Computed values

crystal & case & functional & remark & result \\
\hline
Σ31 (651)[-111] symmetric tilt grain boundary in bcc W & - & DFT-PBEsol & the same calculation in r2SCAN missed its lab check & grain boundary energy 2.272 J m-2 \\
asymmetric 38.8° grain boundary (-8 -11 10)/(16 -5 -2) (Σ95) in fcc Rh & - & DFT-r2SCAN & not checked against measurements; a lower structure may exist & grain boundary energy 1.64 J m-2 \\
Σ53 (6-41)[11-2] symmetric tilt grain boundary in bcc Mo & - & DFT-r2SCAN & this method missed its lab check & grain boundary energy 2.188 J m-2; excess volume divided by interface area, δV 0.27 Å \\
the Σ5 (001) twist grain boundary in CsCl-type RuAl & - & DFT-PBEsol & not checked against measurements; a lower structure may exist & grain boundary energy 1.704 J m-2 \\
the Σ57 (227)[1-10] symmetric tilt grain boundary in CsCl-type IrAl & - & DFT-PBEsol & not checked against measurements & grain boundary energy 1.464 J m-2 \\
the asymmetric 64° grain boundary (-2 1 -15)/(6 -3 5) in D022 Al3Ti & - & DFT-r2SCAN & not checked against measurements & grain boundary energy 1.24 J m-2 \\
Σ7 (21-30)[0001] symmetric tilt grain boundary in hcp Hf & - & DFT-PBEsol & the same calculation in r2SCAN missed its lab check; may depend on the cell's size & grain boundary energy 0.694 J m-2 \\
asymmetric 61.9° grain boundary (1 -5 5)/(-7 -1 1) (Σ17) in fcc Al & - & RPBE & not checked against measurements; sensitive to the k-points & grain boundary energy 0.34 J m-2 \\
the Σ27 (552)[1-10] symmetric tilt grain boundary in CsCl-type RhAl & - & RPBE & not checked against measurements & grain boundary energy 1.436 J m-2 \\
asymmetric 48.6° grain boundary (2 -5 0)/(-14 -1 8) (Σ87) in L12 Al3Sc & - & DFT-PBEsol & not checked against measurements & grain boundary energy 1.2 J m-2 \\
Σ31 (7-32)[11-2] symmetric tilt grain boundary in CsCl-type NiAl & - & DFT-PBEsol & not checked against measurements; a lower structure may exist & grain boundary energy 1.167 J m-2 \\
the (013) twin boundary in monoclinic HfO2 & - & DFT-HSE06 & not checked against measurements; a lower structure may exist; may depend on the cell's size & grain boundary energy 1.306 J m-2 \\
Σ83 [11-2]/(735) STGB of an fcc gold bicrystal & - & RPBE & the same calculation in r2SCAN missed its lab check & grain boundary energy 0.306 J m-2 \\
(21-33) twinning boundary in the WC-type phase of TaN & - & DFT-r2SCAN & not checked against measurements; a lower structure may exist & grain boundary energy 3.17 J m-2; excess volume divided by interface area, δV 0.73 Å \\
the Σ19 (32-50)[0001] symmetric tilt grain boundary in hcp Ru & - & RPBE & the same calculation in r2SCAN missed its lab check; a lower structure may exist & grain boundary energy 1.511 J m-2 \\
Σ3 (111)[1-10] symmetric tilt grain boundary in bcc Ta & - & RPBE & the same calculation in r2SCAN missed its lab check; a lower structure may exist; may depend on the cell's size & grain boundary energy 1.240 J m-2 \\
Σ99 (557)[1-10] symmetric tilt grain boundary in rock-salt TiN & - & RPBE & not checked against measurements & grain boundary energy 2.100 J m-2 \\
asymmetric 70° (1 0 1)/(-5 -1 -2) bicrystal boundary in Ru2Al3 (Os2Al3 prototype) & - & DFT-r2SCAN & not checked against measurements & grain boundary energy 1.57 J m-2 \\
(201) TB in C54 TiSi2 & lattice parameters ordered a < b < c & DFT-r2SCAN & not checked against measurements & grain boundary energy 1.374 J m-2; excess volume divided by interface area, δV 0.17 Å \\
Σ3 (112)[1-10] symmetric tilt grain boundary in fluorite CoSi2 & - & RPBE & not checked against measurements; may include another fault beside the boundary; a lower structure may exist & grain boundary energy 0.570 J m-2 \\
Σ15 (5-12)[11-2] symmetric tilt grain boundary in fcc Ag & - & DFT-r2SCAN & this method missed its lab check & grain boundary energy 0.542 J m-2; excess volume divided by interface area, δV 0.35 Å \\
asymmetric 60° grain boundary (3 1 -12)/(0 0 1) in D023 Al3Zr & - & RPBE & not checked against measurements & grain boundary energy 1 J m-2 \\
Σ73 (981)[-111] symmetric tilt grain boundary in fcc Ir & - & RPBE & the same calculation in r2SCAN missed its lab check; a lower structure may exist & grain boundary energy 1.401 J m-2 \\
Σ31 (7-32)[11-2] symmetric tilt grain boundary in fcc Cu & - & DFT-r2SCAN & this method missed its lab check; a lower structure may exist & grain boundary energy 0.792 J m-2; excess volume divided by interface area, δV 0.14 Å \\